Relaxed structures from a DFT study of these cases:
- a regular Si-Si bond with added 2 F near the interface of SiO2 on Si0.75Ge0.25(001) strained to Si
- a regular Si-Si bond near the interface of SiO2 on Si0.75Ge0.25(001) strained to Si

They can include metastable forms and reference structures, such as a clean host or a free molecule. Learned potentials proposed many of the starting structures, and made any amorphous part.

A periodic cell (Ge20H6O69Si113), relaxed in r2SCAN:
208
Lattice="10.8886 0 0 0 10.8886 0 0.5327 0.1803 30.2467" pbc="T T T"
O 2.785 8.158 0.169
O 8.313 2.665 0.255
Si 1.63 7.062 0.609
Si 3.903 9.284 0.64
Si 1.242 1.242 0.74
Si 4.36 4.077 0.666
Si 7.413 7.332 0.74
Si 9.098 9.061 0.72
Si 7.223 1.538 0.778
Si 9.43 3.737 0.831
Si 2.768 5.372 1.86
Si 8.284 5.474 1.943
Si 5.545 8.152 1.932
Si 0.044 8.155 1.953
Si 2.784 10.876 1.981
Si 5.641 2.718 2.061
Si 8.25 10.794 2.085
Si 10.908 2.577 2.195
Si 4.175 1.344 3.326
Si 1.464 4.029 3.333
Si 4.165 6.725 3.25
Si 1.419 9.493 3.335
Si 6.965 4.098 3.382
Si 9.653 6.748 3.36
Si 6.811 9.493 3.399
Si 9.576 1.217 3.503
Si 2.815 8.104 4.638
Si 2.828 2.693 4.705
Ge 5.483 5.377 4.719
Si 8.239 8.111 4.694
Si 8.261 2.684 4.758
Ge 10.97 5.351 4.756
Ge 10.955 10.747 4.829
Ge 5.457 10.838 4.782
Ge 1.465 1.318 6.129
Si 4.146 4.009 6.136
Ge 1.482 6.767 6.117
Ge 6.881 6.756 6.125
Si 4.095 9.422 6.121
Ge 6.882 1.337 6.159
Si 9.605 3.979 6.16
Si 9.548 9.394 6.168
Si 10.948 2.63 7.531
Si 5.488 2.676 7.527
Si 8.227 5.331 7.494
Si 2.809 5.362 7.514
Si 5.469 8.096 7.502
Si 10.932 8.069 7.512
Si 2.775 10.783 7.506
Si 8.226 10.789 7.522
Si 4.119 1.29 8.829
Si 9.57 6.69 8.84
Si 9.581 1.255 8.887
Si 1.45 3.975 8.85
Si 6.888 3.981 8.89
Si 4.126 6.742 8.895
Si 1.397 9.432 8.864
Si 6.841 9.428 8.857
Si 2.801 2.63 10.223
Ge 10.91 5.282 10.209
Si 2.735 8.098 10.248
Si 8.223 8.06 10.183
Ge 5.429 10.789 10.213
Si 8.225 2.593 10.259
Ge 5.502 5.346 10.264
Ge 10.928 10.762 10.301
Si 4.137 3.95 11.628
Si 9.609 3.896 11.639
Ge 1.36 6.691 11.622
Si 9.52 9.35 11.628
Si 4.033 9.489 11.633
Ge 6.825 1.225 11.655
Ge 1.474 1.283 11.681
Ge 6.908 6.741 11.667
Si 2.765 5.31 12.941
Si 5.437 8.174 12.91
Si 5.452 2.599 13.04
Si 8.286 5.257 12.98
Si 10.802 7.971 13.03
Si 8.14 10.645 12.997
Si 10.966 2.59 13.071
Si 2.754 10.799 13.159
Si 4.104 6.769 14.168
Si 9.523 1.123 14.262
Si 6.894 3.934 14.308
Si 1.273 9.326 14.345
Si 1.486 3.998 14.392
Si 6.76 9.353 14.447
Si 4.165 1.311 14.542
Si 9.496 6.594 14.487
Ge 5.792 5.704 15.445
Si 8.328 2.586 15.626
Si 7.521 7.386 15.59
Si 2.785 8.079 15.615
Si 10.611 10.476 15.676
Si 3.055 2.958 15.869
Ge 11.053 5.362 15.859
Ge 5.608 10.88 15.955
O 0.769 0.536 16.523
Si 10.04 3.514 16.936
Si 4.307 4.682 16.983
Si 3.97 9.498 17.034
Si 1.83 6.577 17.109
Si 7.331 1.247 17.24
O 2.281 2.448 17.259
Si 0.762 1.874 17.428
Si 9.185 9.656 17.543
O 3.073 5.602 17.555
H 2.996 10.363 17.757
O 8.452 0.214 17.88
Ge 7.531 7.945 17.878
H 9.546 3.86 18.286
O 5.12 4.163 18.284
O 6.902 2.253 18.456
O 1.279 7.273 18.479
Si 5.441 8.738 18.649
O 10.3 9.156 18.649
O 0.433 1.341 18.906
Si 6.421 3.666 19.092
O 7.586 4.816 19.1
Si 10.889 7.783 19.32
O 9.84 6.528 19.356
O 5.721 10.171 19.416
Si 8.22 6.285 19.498
O 4.987 7.663 19.816
Si 11.016 1.393 20.474
O 5.93 3.369 20.594
O 9.419 1.329 20.805
O 0.445 8.254 20.806
O 0.731 2.788 20.983
Si 5.63 10.625 20.965
O 4.704 1.038 21.107
O 7.945 6.456 21.096
O 0.797 10.949 21.134
O 3.342 3.235 21.201
Si 4.717 7.825 21.414
Si 4.795 2.611 21.465
O 7.109 10.998 21.465
O 1.65 5.152 21.707
O 3.199 7.385 21.741
Si 11.034 9.576 21.704
Si 8.648 0.328 21.828
Si 1.874 3.534 21.829
O 4.992 9.382 21.799
O 9.42 9.787 21.782
O 5.687 6.87 22.278
Si 7.169 6.274 22.506
Si 2.451 6.237 22.599
O 5.272 2.779 22.999
O 7.117 4.721 22.984
O 0.734 9.34 23.179
O 8.73 0.95 23.309
O 1.694 2.944 23.316
O 3.574 5.379 23.399
O 1.489 6.889 23.706
O 7.872 7.137 23.678
Si 6.293 3.656 23.894
H 2.153 3.337 24.066
Si 0.763 8.193 24.309
O 7.248 2.626 24.694
O 10.18 7.748 24.742
Si 8.083 1.237 24.751
Si 3.967 5.187 24.946
O 5.422 4.491 24.978
Si 8.684 7.301 25.064
O 7.149 10.855 25.181
O 2.802 4.215 25.546
O 1.532 8.767 25.585
O 4.001 6.612 25.684
O 9.316 1.43 25.776
O 8.687 5.862 25.827
O 8.046 8.469 25.993
O 5.493 8.804 25.962
Si 6.9 9.597 26.186
O 0.756 2.697 26.349
H 2.946 10.736 26.309
Si 4.583 7.694 26.735
Si 2.023 3.581 26.82
Si 2.254 9.54 26.798
Si 10.168 2.24 26.875
O 9.373 3.616 27.222
Si 8.947 5.182 27.274
O 3.346 8.488 27.413
O 3.072 2.627 27.586
O 5.231 4.168 27.691
O 6.894 10.21 27.685
O 1.581 4.802 27.77
O 5.448 6.849 27.824
O 1.143 9.986 27.889
O 5.32 1.455 27.991
O 10.137 6.035 27.995
O 10.376 1.204 28.113
O 7.582 5.283 28.121
Si 4.516 2.826 28.274
Si 6.004 5.43 28.382
Si 6.103 0.246 28.745
Si 0.56 5.512 28.797
Si 10.993 10.773 28.843
O 9.865 9.732 29.388
O 1.374 6.707 29.512
H 7.655 7.288 29.553
O 5.058 10.199 29.557
O 7.177 0.945 29.713
H 2.299 2.313 29.949
O 4.354 3.106 29.861
O 10.928 4.409 29.852
O 5.732 5.34 29.985
O 0.835 0.326 30.211
